Computed values

Crystal  Symmetry  Case  Method  Remark  Surface formation energy [J m⁻²]
RuNiAl₂  No. 123  (110)-oriented surface, 4.2 Å slab  DFT (PBEsol)  -  2.32
potassium chromium disulfide (KCrS₂)  No. 166  (11-20)-oriented surface, 3.6 Å slab  MACE-MPA-0 (machine-learned potential)  -  0.27
rock-salt rubidium bromide  No. 225  (001)-oriented surface, 13.6 Å slab  PET-MAD-S 1.6 (machine-learned potential)  -  0.13
TiCo  No. 221  (110)-oriented surface, 4.2 Å slab  DFT (PBEsol)  doubtful  1.97